1. ordered Mo₀.₅W₀.₅Si₂ (P4/nmm), (100)-oriented surface, t_film = 8.1 Å: PET-MAD-S 1.6 (machine-learned potential) surface energy 2.87 J/m2
2. MoGeSi (I4mm), (110)-oriented surface, t_film = 11.5 Å: PBE+D2 (remark: doubtful: it includes the strain energy of another functional's geometry) surface energy 2.53 J/m2
3. TiMoN (Imma), (110) surface, 5.9 Å film: PET-OMat-S (machine-learned potential) surface energy 2.44 J/m2
4. hafnium zirconium sulfide HfZr₂S₆ (P-3m1), (11-20)-oriented surface, t_film = 7.0 Å: LDA (remark: doubtful: it includes the strain energy of another functional's geometry) surface energy 0.45 J/m2
5. Al₄GeO₈ (C2/m), (001)-oriented surface, t_film = 22.7 Å: PET-MAD-S 1.6+D3(BJ) (machine-learned potential) surface energy 1.96 J/m2
6. D022 TiAl3 (I4/mmm), (100) surface, 7.6 Å film: PBEsol surface energy 1.99 J/m2
7. half-Heusler VFeSb, (110)-oriented surface, t_film = 6.1 Å: MACE-MPA-0 (machine-learned potential) surface energy 1.31 J/m2
8. BaHfSbBi (R3m), (11-20)-oriented surface, t_film = 4.4 Å: PBE surface energy 0.44 J/m2
9. ordered Mg₀.₅Hg₀.₅S (R3m), (11-20)-oriented surface, t_film = 8.3 Å: PW91 (remark: doubtful: it includes the strain energy of another functional's geometry) surface energy 0.35 J/m2
10. ordered HgSe₀.₅Te₀.₅ (R3m), (11-20)-oriented surface, t_film = 6.7 Å: PBE (remark: doubtful: it includes the strain energy of another functional's geometry) surface energy 0.12 J/m2
11. Ti2Si3Ge (C2), (100) surface, 8.5 Å film: PBE surface energy 1.67 J/m2
12. TlAlPAs (P3m1), (11-20)-oriented surface, t_film = 8.2 Å: optB86b-vdW (remark: doubtful: it includes the strain energy of another functional's geometry) surface energy 0.51 J/m2